First-principles data

DD-RSH-CAM run on cubic gallium(III) phosphide, tungsten at an interstitial site (remark: a lower state may be missing; this method missed its lab check) finished: highest stable charge q = 2 e, lowest stable charge state = 0.00 e
HSE06 run on h-BN (P63/mmc), F on N's site finished: highest stable charge q = 2 e, lowest stable charge state = -1 e
HSE06 run on zinc-blende CdS (F-43m), Hf on Cd's site (remark: a further charge may be stable) finished: highest stable charge q = 2 e, lowest stable charge state = 0.00 e
DD-RSH-CAM run on ordered Hf0.5Zr0.5O2 (#4), lanthanum incorporated on the hafnium sublattice, alloy with ordered site occupancies (remark: this method missed its lab check) finished: highest stable charge q = 1 e, lowest stable charge state = -1 e
HSE06 run on diamond-cubic Ge (Fd-3m), Bi on Ge's site (remark: this method missed its lab check) finished: highest stable charge q = 1 e, lowest stable charge state = 0.00 e
HSE06 run on indium gallium zinc oxide (#160), bismuth incorporated on the zinc sublattice (remark: a further charge may be stable) finished: highest stable charge q = 3 e, lowest stable charge state = 0.00 e
HSE06 run on zinc-blende ZnSe (F-43m), Cr on Zn's site (remark: this method missed its lab check) finished: highest stable charge q = 1 e, lowest stable charge state = -1 e
r²SCAN with HSE06 band edges run on alpha-beryllia, boron incorporated on the beryllium sublattice (remark: this method missed its lab check) finished: highest stable charge q = 1 e, lowest stable charge state = -1 e
HSE06 run on monoclinic zirconium dioxide, sulfur incorporated on the oxygen sublattice, Wyckoff position 4e, coordinated by 3 Zr and 1 O at an average distance of 2.21 Å (remark: a further charge may be stable) finished: highest stable charge q = 6 e
r²SCAN with HSE06 band edges run on 4H-SiC (P63mc), interstitial Zn (remark: a further charge may be stable; a lower state may be missing) finished: highest stable charge q = 2 e, lowest stable charge state = 0.00 e
HSE06 run on aluminum antimonide (#216), cobalt incorporated on the aluminum sublattice (remark: this method missed its lab check) finished: highest stable charge q = 0.00 e
DD-RSH-CAM run on α-quartz GeO2 (P3121), Y on Ge's site (remark: this method missed its lab check) finished: highest stable charge q = 3 e, lowest stable charge state = -1 e
r²SCAN with HSE06 band edges run on rutile stannic oxide (#136), niobium incorporated on the tin sublattice (remark: a further charge may be stable; this method missed its lab check) finished: highest stable charge q = 1 e, lowest stable charge state = 0.00 e
DD-RSH-CAM run on zinc-blende indium(III) phosphide, germanium incorporated on the indium sublattice (remark: this method missed its lab check) finished: highest stable charge q = 1 e, lowest stable charge state = 0.00 e
r²SCAN+rVV10 with HSE06 band edges run on monoclinic As2Se3 (P21/c), Sn on As's site, on the 4e site with 3 Se neighbours at a mean 2.42 Å (remark: this method missed its lab check) finished: highest stable charge q = 1 e, lowest stable charge state = -1 e
r²SCAN with HSE06 band edges run on zinc-blende Ge0.5Si0.5 (#216), iron at an interstitial site (remark: a lower state may be missing; a further charge may be stable) finished: highest stable charge q = 1 e, lowest stable charge state = 0.00 e
DD-RSH-CAM run on beta-Si3N4 (P63/m), H on N's site, on the 2c site with 3 Si neighbours at a mean 1.73 Å finished: highest stable charge q = 2 e
HSE06 run on wurtzite zinc(II) oxide (#186), gold incorporated on the zinc sublattice finished: highest stable charge q = 1 e, lowest stable charge state = -1 e
r²SCAN with HSE06 band edges run on diamond cubic silicon (#227), substitutional rhodium finished: highest stable charge q = 1 e
r²SCAN+rVV10 with HSE06 band edges run on 2H-molybdenum disulphide, rhenium incorporated on the molybdenum sublattice finished: highest stable charge q = 1 e
r²SCAN+rVV10 with HSE06 band edges run on ordered In0.75Al0.25As (#215), germanium incorporated on the aluminum sublattice, alloy with ordered site occupancies (remark: this method missed its lab check) finished: highest stable charge q = 1 e, lowest stable charge state = 0.00 e
DD-RSH-CAM run on tellurium-I, substitutional fluorine (remark: this method missed its lab check) finished: highest stable charge q = 1 e, lowest stable charge state = -1 e
r²SCAN+rVV10 with HSE06 band edges run on 2H-tungsten diselenide (#194), silicon at an interstitial site (remark: a lower state may be missing; a further charge may be stable) finished: highest stable charge q = 2 e, lowest stable charge state = -2 e
r²SCAN with HSE06 band edges run on anatase TiO2 (I41/amd), Fe on Ti's site (remark: a further charge may be stable; this method missed its lab check) finished: highest stable charge q = 1 e